Computed values

formula, case, theory, remark, ΔG°(25 °C) [kJ/mol]
"aqueous conversion of [Ca(C2H5O7P2)(H2O)6]⁻ (distorted capped trigonal prismatic, singlet, ligand bound by 1 phosphoryl O, protonated at alcohol O and phosphoryl O) to [Ca(C2H5O7P2)(H2O)4]⁻ (octahedral, singlet, ligand bound by 2 phosphoryl O, protonated at alcohol O and phosphoryl O)", "balanced by liquid water; ligand, in any protonation state: 1-hydroxyethane-1,1-diphosphonate", ωB97M-V/SMD//B3LYP-D4 with no outer waters, not checked against measurements, -21.8